Simulation summary

Mg monomer on Ta(100) by RPBE (remark: the same calculation in r2SCAN+rVV10 missed its lab check on barriers) => adatom migration barrier for hopping in the most favorable direction 0.412 eV
Al/Cu(111) (single adatom, 1.5% biaxial compression) by GGA-PBEsol (remark: not checked against measurements) => adatom migration barrier for hopping in the most favorable direction 0.046 eV
Sn monomer on Ir(100) by RPBE (remark: the same calculation in r2SCAN+rVV10 missed its lab check on barriers) => adatom migration barrier for hopping in the most favorable direction 0.615 eV
a single Ge adatom on Zn(0001) by r2SCAN+rVV10 (remark: this method missed its lab check on barriers) => adatom migration barrier for hopping in the most favorable direction 0.115 eV
B monomer on Ti(0001) by r2SCAN+rVV10 (remark: this method missed its lab check on barriers; the adatom is metastable, as it's lower once it enters or rearranges the surface; the program warned about an electronic state) => adatom migration barrier for hopping in the most favorable direction 0.206 eV
Rh_1 on bare monoclinic HfO<sub>2</sub>(-111) by GGA-PBEsol (remark: the same calculation in r2SCAN+rVV10 missed its lab check on barriers; the adatom is metastable, as it's lower once it enters or rearranges the surface; it may sink or react before it hops) => adatom migration barrier for hopping in the most favorable direction 0.830 eV, hopping diffusion barrier along the second easiest direction 1.113 eV
In/TiN(111) (Ti-terminated, clean), single adatom by r2SCAN+rVV10 (remark: this method missed its lab check on barriers; the program warned about an electronic state; the slab's magnetism may be an artefact) => adatom migration barrier for hopping in the most favorable direction 0.078 eV
isolated Al adatom on clean β-Si<sub>3</sub>N<sub>4</sub>(0001) by HSE06//r2SCAN+rVV10 (remark: the same calculation in r2SCAN+rVV10 missed its lab check on barriers; it lies within the top layers, so is no ordinary adatom; the surface is metastable, as it has a lower form) => adatom migration barrier for hopping in the most favorable direction 1.737 eV
adsorbed Ti monomer on W(110) stretched biaxially by 3% by r2SCAN+rVV10 (remark: not checked against measurements) => adatom migration barrier for hopping in the most favorable direction 0.526 eV
a single Sn adatom on bare β-Mo2N(001) by rev-vdW-DF2 (remark: the same calculation in r2SCAN+rVV10 missed its lab check on barriers) => adatom migration barrier for hopping in the most favorable direction 0.994 eV
single S adatom on clean ZrN(100) by r2SCAN+rVV10 (remark: this method missed its lab check on barriers; the program warned about an electronic state) => adatom migration barrier for hopping in the most favorable direction 0.225 eV
a single Au adatom on hydroxylated α-Al2O3(0001), with 15.3 bridging OH per nm² by GGA-PBEsol (remark: the same calculation in r2SCAN+rVV10 missed its lab check on barriers) => adatom migration barrier for hopping in the most favorable direction 0.419 eV, hopping diffusion barrier along the second easiest direction 0.589 eV
a single Al adatom on monolayer 1T-ZrS2 by r2SCAN+rVV10 (remark: this method missed its lab check on barriers; may depend on the cell and k-mesh) => adatom migration barrier for hopping in the most favorable direction 0.220 eV
Rh monomer on Pd(111) by RPBE (remark: the same calculation in r2SCAN+rVV10 missed its lab check on barriers; the slab's magnetism may be an artefact) => adatom migration barrier for hopping in the most favorable direction 0.094 eV
Sn monomer on Ru(10-10) by RPBE (remark: the same calculation in r2SCAN+rVV10 missed its lab check on barriers; the program warned about an electronic state; the slab's magnetism may be an artefact) => adatom migration barrier for hopping in the most favorable direction 0.238 eV, hopping diffusion barrier along the second easiest direction 0.970 eV
adsorbed Pt monomer on Rh(111) stretched biaxially by 1.5% by GGA-PBEsol (remark: not checked against measurements) => adatom migration barrier for hopping in the most favorable direction 0.178 eV
a single Si adatom on bare TaC(100) by r2SCAN+rVV10 (remark: this method missed its lab check on barriers) => adatom migration barrier for hopping in the most favorable direction 0.656 eV
a single Pb adatom on Si(111), with one Cl on each top Si atom by r2SCAN+rVV10 (remark: this method missed its lab check on barriers; may depend on the cell and k-mesh) => adatom migration barrier for hopping in the most favorable direction 0.308 eV
single Ag adatom on bare rutile TiO2(110) by r2SCAN+rVV10 (remark: this method missed its lab check on barriers; the search for paths was incomplete; may depend on the cell and k-mesh; depends on the slab's thickness) => adatom migration barrier for hopping in the most favorable direction 0.024 eV
Cu monomer on Pt(100) by RPBE (remark: the same calculation in r2SCAN+rVV10 missed its lab check on barriers) => adatom migration barrier for hopping in the most favorable direction 0.673 eV, adatom–substrate atom exchange barrier 0.656 eV
a single Fe adatom on bare α-quartz SiO2(0001), closed by siloxane bridges by rev-vdW-DF2 (remark: the same calculation in r2SCAN+rVV10 missed its lab check on barriers) => adatom migration barrier for hopping in the most favorable direction 0.066 eV, hopping diffusion barrier along the second easiest direction 0.074 eV
individual sodium adatom on the surface of monolayer 1T-SnS<sub>2</sub> by r2SCAN+rVV10 (remark: this method missed its lab check on barriers; may depend on the cell and k-mesh) => adatom migration barrier for hopping in the most favorable direction 0.118 eV
single O adatom supported on a MoTe<sub>2</sub> monolayer sheet by GGA-PBEsol (remark: the same calculation in r2SCAN+rVV10 missed its lab check on barriers) => adatom migration barrier for hopping in the most favorable direction 0.801 eV
a single Si adatom on Fe(100) by RPBE (remark: the same calculation in r2SCAN+rVV10 missed its lab check on barriers) => adatom migration barrier for hopping in the most favorable direction 0.949 eV, adatom–substrate atom exchange barrier 0.697 eV
a single Co adatom on bare InP(110) by GGA-PBEsol (remark: the same calculation in r2SCAN+rVV10 missed its lab check on barriers; a lower site was missed; the adatom is metastable, as it's lower once it enters or rearranges the surface; it may sink or react before it hops; it lies within the top layers, so is no ordinary adatom) => adatom migration barrier for hopping in the most favorable direction 0.318 eV
single Co adatom supported on a MoSe<sub>2</sub> monolayer sheet by HSE06//r2SCAN+rVV10 (remark: the same calculation in r2SCAN+rVV10 missed its lab check on barriers; assumes that the spin changes freely along the path) => adatom migration barrier for hopping in the most favorable direction 0.125 eV
a single Ni adatom on Mo(211) by r2SCAN+rVV10 (remark: this method missed its lab check on barriers; the slab's magnetism may be an artefact) => adatom migration barrier for hopping in the most favorable direction 0.480 eV, hopping diffusion barrier along the second easiest direction 1.449 eV
a single Ag adatom on Al(111) under 1.5% of biaxial tension by r2SCAN+rVV10 (remark: not checked against measurements) => adatom migration barrier for hopping in the most favorable direction 0.079 eV, adatom–substrate atom exchange barrier 0.679 eV